Computed values

Formula & Functional & Remark & Reaction enthalpy at 298 K [eV] \\
\hline
the reaction MoCp2Cl2(g) + 4 Zn(C2H5)2(g) → Mo(s) + 2 Zn(C2H5)Cl(g) + 2 Zn(g) + 2 CpH(g) + 6 C2H4(g) + 2 H2(g) & ωB97M-V with measured sublimation enthalpies & this method missed its lab check & 3.98 \\
reaction 5/3 AlH3(N(CH3)3)(g) + WBr5(g) → W(s) + 5/3 AlBr3(g) + 5/3 N(CH3)3(g) + 5/2 H2(g) & ωB97M(2) with measured sublimation enthalpies & the same calculation in ωB97M-V missed its lab check & -4.33 \\